First-principles data

According to rev-vdW-DF2, Hf substituting for one Ir atom in the outermost plane of stepped Ir(211) has a z(Hf) − z(top atoms of clean surface) of 0.19 angstrom, a deviation of the hafnium atom from the regular lattice position of 0.24 angstrom, a nearest Hf–Ir separation of 2.68 angstrom, an atoms-in-molecules (AIM) charge of hafnium of 1.54 e and a Δr_max (host atoms) of 0.08 angstrom.
At the rev-vdW-DF2 level, Hf substituting for one Nb atom at a depth of 0.7 Å in Si-terminated NbSi₂(101̄2) shows a z(Hf) − z(top atoms of clean surface) of -0.58 angstrom, a deviation of the hafnium atom from the regular lattice position of 0.17 angstrom, a nearest Hf–Si separation of 2.64 angstrom, an atoms-in-molecules (AIM) charge of hafnium of 1.25 e and a Δr_max (host atoms) of 0.15 angstrom.
At the rev-vdW-DF2 level, Hf substituting for one Al atom at a depth of 2.8 Å in Al-terminated RuAl(100) shows a z(Hf) − z(top atoms of clean surface) of -2.82 angstrom, a deviation of the hafnium atom from the regular lattice position of 0.00 angstrom, a nearest Hf–Ru separation of 2.64 angstrom, a nearest Hf–Al separation of 2.92 angstrom, an atoms-in-molecules (AIM) charge of hafnium of 1.43 e and a Δr_max (host atoms) of 0.11 angstrom.
At the rev-vdW-DF2 level, Hf in place of one Si atom in the top plane of the Si-terminated MnP-type RhSi(011) surface (shortest axis b, longest axis c) shows a z(Hf) − z(top atoms of clean surface) of 0.55 angstrom, a deviation of the hafnium atom from the regular lattice position of 0.55 angstrom, a nearest Hf–Rh separation of 2.58 angstrom, a nearest Hf–Si separation of 2.83 angstrom, an atoms-in-molecules (AIM) charge of hafnium of 1.32 e and a Δr_max (host atoms) of 0.15 angstrom.
At the rev-vdW-DF2 level, Hf substituting for one Ta atom at a depth of 1.2 Å in Si-terminated TaSi₂(101̄2) shows a z(Hf) − z(top atoms of clean surface) of -1.03 angstrom, a deviation of the hafnium atom from the regular lattice position of 0.19 angstrom, a nearest Hf–Si separation of 2.65 angstrom, a nearest Hf–Ta separation of 3.22 angstrom, an atoms-in-molecules (AIM) charge of hafnium of 1.26 e and a Δr_max (host atoms) of 0.18 angstrom.
At the rev-vdW-DF2 level, Hf in place of one Ti atom 1.8 Å below the Si-terminated C54-TiSi2(111) surface (axes a < b < c) (remark: the clean surface is partly reconstructed) shows a z(Hf) − z(top atoms of clean surface) of -1.65 angstrom, a deviation of the hafnium atom from the regular lattice position of 0.10 angstrom, a nearest Hf–Si separation of 2.67 angstrom, a nearest Hf–Ti separation of 3.10 angstrom, an atoms-in-molecules (AIM) charge of hafnium of 1.25 e and a Δr_max (host atoms) of 0.12 angstrom.
At the rev-vdW-DF2 level, Hf substituting for one Si atom at a depth of 2.7 Å in Si-terminated IrSi(011) (shortest axis b, longest axis c) (remark: a whole plane shifted sideways, so it may depend on the slab's size) shows a z(Hf) − z(top atoms of clean surface) of -2.33 angstrom, a deviation of the hafnium atom from the regular lattice position of 0.35 angstrom, a nearest Hf–Ir separation of 2.52 angstrom, a nearest Hf–Si separation of 2.97 angstrom, an atoms-in-molecules (AIM) charge of hafnium of 1.68 e and a Δr_max (host atoms) of 0.58 angstrom.
At the rev-vdW-DF2 level, Hf in place of one Cu atom 3.5 Å below the Al-terminated θ-CuAl2(001) surface (remark: a host atom moved far off its site; metastable, as a structure with a displaced host atom lies lower) shows a z(Hf) − z(top atoms of clean surface) of -3.00 angstrom, a deviation of the hafnium atom from the regular lattice position of 0.71 angstrom, a nearest Hf–Al separation of 2.69 angstrom, a nearest Hf–Cu separation of 2.87 angstrom, an atoms-in-molecules (AIM) charge of hafnium of 0.61 e and a Δr_max (host atoms) of 1.38 angstrom.
According to rev-vdW-DF2, Hf in place of one Co atom in the top plane of the ferromagnetic Co(0001) surface has a z(Hf) − z(top atoms of clean surface) of 0.46 angstrom, a deviation of the hafnium atom from the regular lattice position of 0.46 angstrom, a nearest Hf–Co separation of 2.58 angstrom, an atoms-in-molecules (AIM) charge of hafnium of 1.20 e, a change in the slab's magnetic moment of -4.3 μB and a Δr_max (host atoms) of 0.06 angstrom.
At the rev-vdW-DF2 level, a single hafnium solute atom on a substitutional site 3.9 Å below the (100) surface of palladium shows a z(Hf) − z(top atoms of clean surface) of -3.85 angstrom, a deviation of the hafnium atom from the regular lattice position of 0.03 angstrom, a nearest Hf–Pd separation of 2.75 angstrom, an atoms-in-molecules (AIM) charge of hafnium of 1.69 e and a Δr_max (host atoms) of 0.08 angstrom.
According to rev-vdW-DF2, the Ni/Si-terminated NiSi(111) slab with Hf substituted for one of its top-layer Si atoms (shortest axis b, longest axis c) has a z(Hf) − z(top atoms of clean surface) of 0.23 angstrom, a deviation of the hafnium atom from the regular lattice position of 0.41 angstrom, a nearest Hf–Ni separation of 2.47 angstrom, a nearest Hf–Si separation of 2.79 angstrom, an atoms-in-molecules (AIM) charge of hafnium of 1.34 e and a Δr_max (host atoms) of 0.27 angstrom.
According to rev-vdW-DF2, Hf_Rh in the outermost atomic layer of Rh(100) has a z(Hf) − z(top atoms of clean surface) of 0.21 angstrom, a deviation of the hafnium atom from the regular lattice position of 0.21 angstrom, a nearest Hf–Rh separation of 2.73 angstrom, an atoms-in-molecules (AIM) charge of hafnium of 1.46 e and a Δr_max (host atoms) of 0.03 angstrom.
According to rev-vdW-DF2, a single hafnium solute atom on a substitutional site 1.5 Å below the (100) surface of tungsten has a z(Hf) − z(top atoms of clean surface) of -1.33 angstrom, a deviation of the hafnium atom from the regular lattice position of 0.15 angstrom, a nearest Hf–W separation of 2.75 angstrom, an atoms-in-molecules (AIM) charge of hafnium of 1.09 e and a Δr_max (host atoms) of 0.47 angstrom.
At the rev-vdW-DF2 level, Hf in place of one Si atom 0.6 Å below the Co/Si-terminated CoSi(100) surface shows a z(Hf) − z(top atoms of clean surface) of -0.39 angstrom, a deviation of the hafnium atom from the regular lattice position of 0.26 angstrom, a nearest Hf–Co separation of 2.39 angstrom, a nearest Hf–Si separation of 2.75 angstrom, an atoms-in-molecules (AIM) charge of hafnium of 1.33 e and a Δr_max (host atoms) of 0.22 angstrom.
At the rev-vdW-DF2 level, a single Hf_Ru defect on a site 2.3 Å under the stepped (101̄5) surface of Ru shows a z(Hf) − z(top atoms of clean surface) of -2.24 angstrom, a deviation of the hafnium atom from the regular lattice position of 0.05 angstrom, a nearest Hf–Ru separation of 2.59 angstrom, an atoms-in-molecules (AIM) charge of hafnium of 1.44 e and a Δr_max (host atoms) of 0.14 angstrom.
According to rev-vdW-DF2, substitutional Hf at the Ru site 2.2 Å below the Ru/Si-terminated (110) surface of CsCl-type RuSi has a z(Hf) − z(top atoms of clean surface) of -1.86 angstrom, a deviation of the hafnium atom from the regular lattice position of 0.35 angstrom, a nearest Hf–Ru separation of 2.58 angstrom, a nearest Hf–Si separation of 2.68 angstrom, an atoms-in-molecules (AIM) charge of hafnium of 1.36 e and a Δr_max (host atoms) of 0.48 angstrom.
According to rev-vdW-DF2, Hf in place of one Cu atom in the top plane of the Cu(100) surface has a z(Hf) − z(top atoms of clean surface) of 0.31 angstrom, a deviation of the hafnium atom from the regular lattice position of 0.31 angstrom, a nearest Hf–Cu separation of 2.62 angstrom, an atoms-in-molecules (AIM) charge of hafnium of 1.27 e and a Δr_max (host atoms) of 0.07 angstrom.
According to rev-vdW-DF2, Hf substituting for one Al atom at a depth of 1.1 Å in Al-terminated Al₃Ti(110) has a z(Hf) − z(top atoms of clean surface) of -1.24 angstrom, a deviation of the hafnium atom from the regular lattice position of 0.14 angstrom, a nearest Hf–Ti separation of 2.77 angstrom, a nearest Hf–Al separation of 2.85 angstrom, an atoms-in-molecules (AIM) charge of hafnium of 0.39 e and a Δr_max (host atoms) of 0.11 angstrom.
At the rev-vdW-DF2 level, Hf substituting for one Si atom at a depth of 1.9 Å in Si-terminated PtSi(011) (shortest axis b, longest axis c) shows a z(Hf) − z(top atoms of clean surface) of -1.97 angstrom, a deviation of the hafnium atom from the regular lattice position of 0.47 angstrom, a nearest Hf–Pt separation of 2.61 angstrom, a nearest Hf–Si separation of 2.89 angstrom, an atoms-in-molecules (AIM) charge of hafnium of 1.71 e and a Δr_max (host atoms) of 0.89 angstrom.
According to rev-vdW-DF2, Hf substituting for one Mo atom at a depth of 0.6 Å in Si-terminated Mo₃Si(110) has a z(Hf) − z(top atoms of clean surface) of -0.34 angstrom, a deviation of the hafnium atom from the regular lattice position of 0.23 angstrom, a nearest Hf–Si separation of 2.67 angstrom, a nearest Hf–Mo separation of 2.70 angstrom, an atoms-in-molecules (AIM) charge of hafnium of 1.30 e and a Δr_max (host atoms) of 0.12 angstrom.
At the rev-vdW-DF2 level, one hafnium atom incorporated on the scandium sublattice of Al₃Sc at 4.9 Å below the Al/Sc-terminated (111) face shows a z(Hf) − z(top atoms of clean surface) of -4.92 angstrom, a deviation of the hafnium atom from the regular lattice position of 0.01 angstrom, a nearest Hf–Al separation of 2.89 angstrom, an atoms-in-molecules (AIM) charge of hafnium of 0.66 e and a Δr_max (host atoms) of 0.02 angstrom.